MACE-MPA-0 (machine-learned potential) gives ε-FeSi-type NiSi (001) (9.0 Å thick film) a γ_surf of 1.24 J/m2.
GGA-PBE gives alpha-Sr2VO4 (001) in I4/mmm, No. 139 (12.8 Å thick film) a γ_surf of 0.60 J/m2.
GGA-PBEsol predicts that KC (100) in Immm, No. 71 (7.0 Å thick film) has a γ_surf of 0.31 J/m2.
DFT-LDA gives TiMo (010) in Cmmm, No. 65 (4.7 Å thick film) a γ_surf of 2.59 J/m2.
GGA-PBEsol gives HfZrO4 (001) in P2_1/m, No. 11 (14.3 Å thick film) (remark: doubtful: the cells may differ in a second way, such as a distortion that only some of them made, so their differences needn't come from the stated change) a γ_surf of 1.29 J/m2.
r²SCAN predicts that the (11-20) surface of InAlO3 in R3m (6.6 Å film) (remark: doubtful: it includes the strain energy of another functional's geometry) has a γ_surf of 1.46 J/m2.
GGA-PBEsol predicts that the (100) surface of Cu3SbSe4 in I-42m (14.1 Å film) (remark: doubtful: the cell's symmetry or starting geometry may have kept it from a lower structure) has a γ_surf of 0.78 J/m2.
PBEsol+U predicts that anatase TiO2 (110) (5.3 Å thick film) has a γ_surf of 1.26 J/m2. As measured, TiO2 (anatase, I41/amd) has a mean surface energy of 0.74 J/m² (anhydrous surface).
GGA-PBEsol predicts that Ga3Sb2P (010) in Imm2, No. 44 (12.5 Å thick film) has a γ_surf of 0.56 J/m2.
r²SCAN predicts that the (001) surface of epsilon-FeSi in P213 (4.4 Å film) (remark: doubtful: it includes the strain energy of another functional's geometry) has a γ_surf of 2.67 J/m2.
GGA-PBE predicts that AuZr2 (001) in I4/mmm, No. 139 (17.1 Å thick film) (remark: doubtful: it includes the strain energy of another functional's geometry) has a γ_surf of 2.14 J/m2.
PET-MAD-S 1.6 (machine-learned potential) predicts that ZrN (10-10) in P6_3/mmc, No. 194 (11.0 Å thick film) has a γ_surf of 1.80 J/m2.
revPBE predicts that rutile SnO2 (100) (7.2 Å thick film) (remark: doubtful: it includes the strain energy of another functional's geometry) has a γ_surf of 0.91 J/m2.
r²SCAN predicts that Al4PAs2Sb (11-20) in R3m, No. 160 (8.1 Å thick film) (remark: doubtful: it includes the strain energy of another functional's geometry) has a γ_surf of 0.74 J/m2.
GGA-PBEsol gives ScCu3In2O6 (010) in C2/m, No. 12 (4.9 Å thick film) a γ_surf of 1.02 J/m2.
PET-OMat-S+D3(BJ) (machine-learned potential) gives HfSi2C3 (110) in Cmc2_1, No. 36 (9.9 Å thick film) a γ_surf of 2.42 J/m2.